DFT results

* Pa2HfO7 (R-3m), (01-12) surface: r2SCAN meta-GGA surface energy 0.75 J/m^2
* hexagonal Au2CaSrAs2(10-14) slab (P-6m2, #187): r2SCAN+rVV10 surface energy 0.91 J/m^2
* LiV3Se4 (P-43m), (100) surface: r2SCAN meta-GGA surface energy 0.44 J/m^2
* betaII-lithium orthovanadate(1 1 0) slab: r2SCAN meta-GGA surface energy 0.54 J/m^2
* orthorhombic AlCuSeS(1 0 0) slab (Pna21, #33): r2SCAN meta-GGA surface energy 0.54 J/m^2
* hexagonal tungsten bronze iron(III) fluoride(1 0 0) slab: r2SCAN+U surface energy 0.51 J/m^2
* ScHfFe6 (P-6m2), (10-10) surface: r2SCAN meta-GGA surface energy 2.19 J/m^2
* tetragonal HgBaO2(1 1 2) slab (I4/mcm, #140): r2SCAN meta-GGA surface energy 0.40 J/m^2
* triclinic Na2Se2O7(0 0 1) slab (P-1, #2): r2SCAN meta-GGA surface energy 0.23 J/m^2
* tetragonal CoMn4Ge(2 1 0) slab (P42/mmc, #131): r2SCAN meta-GGA surface energy 1.46 J/m^2
* ZrReN2 (Pnma), (101) surface: DFT (PBEsol) surface energy 1.61 J/m^2
* orthorhombic SnFeMn(2 1 0) slab (Pnma, #62): r2SCAN meta-GGA (remark: perhaps lowered by a distortion) surface energy 0.86 J/m^2